Within rev-vdW-DF2//r2SCAN+rVV10, the reaction O-H* + Hf(MeCp)2Me(OMe) → O-Hf(MeCp)2(OMe)* + CH4 (Hf(MeCp)2Me(OMe) = methoxo(methyl)bis(methylcyclopentadienyl)hafnium) at a full inhibitor layer of butanethiol (bound by BuSH + OH* → C4H9S* + H2O; 3.3 per nm²) on amorphous HfO2 with 6.7 OH per nm² (1.19 nm² cell) (remark: not checked against measurements; a surface atom is drawn up, over an unknown barrier; an unconfirmed saddle; one patch of a glass that a learned potential made) is found to have an ETS − E(separated reactants) of 1.81 eV, a transition-state energy relative to the adsorbed state of 2.73 eV and a ΔETS = ETS(with inhibitor) − ETS(without inhibitor), best site on each surface of 2.21 eV.